At the vdW-DF3-opt1 level, NaFeS3 (space group R-3) (+2% (0001) biaxial strain) shows a lowest optical-branch frequency at the BZ center (negative for an imaginary mode) of 84.51 cm-1.

At the HSE level, HgAl2 (space group Fm-3m) (lattice parameters set to AuAl2 values) shows a lowest optical-branch frequency at the BZ center (negative for an imaginary mode) of 251.0 cm-1.

At the HSE level, HfTaIn4 (space group P4/mmm) (+2% (001) biaxial strain) shows a lowest optical-branch frequency at the BZ center (negative for an imaginary mode) of 61.00 cm-1.

At the GGA-PBEsol level, Co3Ag2Sn (space group C2/m) shows a lowest optical-branch frequency at the BZ center (negative for an imaginary mode) of 72.02 cm-1.